With r²SCAN with HSE06 band edges, we obtain for As on Se's site in ternary skutterudite Rh2Ge3Se3 (R-3) (site 18f at 0.02 0.19 0.33) a (0/-) level relative to the valence band maximum of 0.01 eV and a (0/-) level's depth below the conduction band minimum of 0.96 eV.